Simulation summary

Task: estimate the r²SCAN ΔSCF on r²SCAN+rVV10 geometries result for an N atom (bonded to 2 C and Ge; N-C 1.44 to 1.45 Å, N-Ge 1.82 Å; one of 2 alike) of intact adsorbed Ge(NMe2)4 on clean Cu(111) (coverage 1.14 per nm²) (remark: not checked against measurements).
Answer: initial-state part of the N 1s shift (relative to N bonded to 2 C and Ge in gaseous Ge(NMe2)4, after adding the adsorbate-free surface's work function) 2.05 eV

Q: What does PBEsol ΔSCF on HSE06 geometries give for an N atom (bonded to 3 Ga at 1.84 to 1.87 Å; 2.0 Å from the defect's centre; 4.2 Å into the GaN from the interface at the Ga face (0001) of GaN) at a Ga vacancy (charge +2; spin moment 1 μB; 3.4 Å into the GaN from the interface at the Ga face (0001) of GaN) in a stack of Al2O3 on (0001)-oriented GaN (remark: atoms' shifts narrowly missed their lab check; one small model of the interface; the glass has partly ordered; includes a wider rearrangement of the stack; atoms move off their sites; not converged with the cell's size)?
A: The N 1s core-level shift in the initial-state approximation, relative to the average for atoms inside the GaN in the absence of the defect is -1.04 eV.